{"formula": "CdHgS2", "sg": "P-4m2", "case": "2 + 2 superlattice", "xc": "PET-MAD-S 1.6 (machine-learned potential)", "atomic volume [A^3/atom]": 26}
{"formula": "β-ErH2", "sg": "Fm-3m", "case": "+2% biaxial strain in the (110) plane, other dimensions held", "xc": "PBEsol+SOC", "magnetic moment [μ_B/atom]": 0.8}
{"formula": "ordered In₀.₂Al₀.₈P₀.₆As₀.₄", "sg": "R3m", "case": "under 1.5 GPa", "xc": "HSE", "atomic volume [A^3/atom]": 22}
{"formula": "TiZrSn2Bi2", "sg": "P4mm", "xc": "HSE", "computed band gap [eV]": 0.0}
{"formula": "W₂Pt", "sg": "I4/mcm", "xc": "EAM (force field)", "remark": "without LO-TO splitting", "highest-frequency Γ mode without LO–TO splitting [cm^-1]": 230}
{"formula": "TaRuPt₄", "sg": "F4̄3m", "xc": "HISS", "magnetic moment [μ_B/atom]": 0.2}
{"formula": "ZrO₂", "sg": "R3̄m", "xc": "r2SCAN+D3(BJ)", "lowest q = 0 optical phonon frequency ν_opt (minus sign if imaginary) [cm^-1]": 28.33}
{"formula": "TaNbPdNi", "sg": "P4mm", "xc": "HISS+SOC", "computed band gap [eV]": 0.0}
{"formula": "NbW₄Mo", "sg": "C2/m", "xc": "r²SCAN", "distance from niobium to the closest atom in its first coordination shell [Å]": 2.752, "longest Nb bond length in the first coordination shell [Å]": 2.773}
{"formula": "ordered In₀.₂₅Ga₀.₇₅P₀.₅As₀.₅", "sg": "P3m1", "case": "under 2 GPa", "xc": "vdW-DF2", "lowest q = 0 optical phonon frequency ν_opt (minus sign if imaginary) [cm^-1]": 40.66}
{"formula": "zinc-blende BeSe", "sg": "F4̄3m", "case": "(001) in-plane biaxial strain of +3%, no out-of-plane cell relaxation", "xc": "HSE", "computed band gap [eV]": 3.4, "experiment": "unstrained BeSe (adamantine, F-43m): band gap = 4.3 eV (300 K)"}
{"formula": "YMoN₃", "sg": "Cmcm", "xc": "PET-OMAD-S (machine-learned potential)", "G_Hill [GPa]": 75.41, "modulus of elasticity (Hill average) [GPa]": 194.2, "Hill-averaged Poisson ratio": 0.288, "longitudinal sound velocity v_l (polycrystalline) [km s⁻¹]": 6.681, "aggregate shear-wave velocity V_S [km s⁻¹]": 3.648, "elastic-constant Debye temperature T_D [K]": 511.3}